Calculated properties

Compound; Symmetry; Functional; Remark; ΔH_mix relative to In₂Hf₂O₇ (C2/m) and In₂Si₂O₇ (C2/m) [meV per atom]
In₂HfSiO₇; Cm; rSCAN; doubtful: it includes the strain energy of another functional's geometry; 4.687